DFT results

formula & space group & case & theory & E(−/2−) - E$_{VBM}$ [eV] & E$_{CBM}$ - E(−/2−) [eV] \\
\hline
CdZn3Se4 & Amm2 & Cd vacancy & r2SCAN+rVV10 with HSE06 band edges & 0.95 & 1.08 \\